Computed values

perovskite RhPrO3, at 600 K
functional: r²SCAN
median mean free path (MFP) of heat-conducting phonons: 12 nm
median group velocity v_g of the heat carriers: 2.8 km/s
median τ of heat-carrying phonons: 3.7 ps

ZrNiBa2S5 in No. 36, at 600 K
functional: r²SCAN+rVV10
median mean free path (MFP) of heat-conducting phonons: 8.4 nm
median group velocity v_g of the heat carriers: 2.0 km/s
median τ of heat-carrying phonons: 3.9 ps

WSc2Ba3O9 in No. 164, at 600 K
functional: r²SCAN
median mean free path (MFP) of heat-conducting phonons: 11 nm
median group velocity v_g of the heat carriers: 2.9 km/s
median τ of heat-carrying phonons: 3.8 ps

LaYO2CN2 in No. 156, at 300 K
functional: r²SCAN
median mean free path (MFP) of heat-conducting phonons: 16 nm
median group velocity v_g of the heat carriers: 2.9 km/s
median τ of heat-carrying phonons: 4.9 ps

tungsten sulfide selenide in No. 187, at 600 K
functional: r²SCAN+rVV10
median mean free path (MFP) of heat-conducting phonons: 130 nm
median group velocity v_g of the heat carriers: 2.7 km/s
median τ of heat-carrying phonons: 31 ps

TlIO4 in I41/a, at 300 K
functional: r²SCAN
median mean free path (MFP) of heat-conducting phonons: 7.2 nm
median group velocity v_g of the heat carriers: 1.3 km/s
median τ of heat-carrying phonons: 4.7 ps

TaSnO3 in No. 5, at 300 K
functional: r²SCAN
median mean free path (MFP) of heat-conducting phonons: 18 nm
median group velocity v_g of the heat carriers: 2.1 km/s
median τ of heat-carrying phonons: 8.8 ps

defect chalcopyrite mercury gallium telluride in No. 82, at 300 K
functional: r²SCAN+rVV10
median mean free path (MFP) of heat-conducting phonons: 76 nm
median group velocity v_g of the heat carriers: 1.5 km/s
median τ of heat-carrying phonons: 40 ps

YOS in No. 64, at 300 K
functional: r²SCAN
median mean free path (MFP) of heat-conducting phonons: 9.9 nm
median group velocity v_g of the heat carriers: 3.4 km/s
median τ of heat-carrying phonons: 3.4 ps

CoVAs in No. 62, at 300 K
functional: r²SCAN
median mean free path (MFP) of heat-conducting phonons: 37 nm
median group velocity v_g of the heat carriers: 3.2 km/s
median τ of heat-carrying phonons: 11 ps

CdBe4Te5 in I-4m2, at 300 K
functional: r²SCAN+rVV10
median mean free path (MFP) of heat-conducting phonons: 53 nm
median group velocity v_g of the heat carriers: 1.8 km/s
median τ of heat-carrying phonons: 32 ps

ScCuBa2O4 in No. 123, at 300 K
functional: r²SCAN
median mean free path (MFP) of heat-conducting phonons: 12 nm
median group velocity v_g of the heat carriers: 2.9 km/s
median τ of heat-carrying phonons: 5.2 ps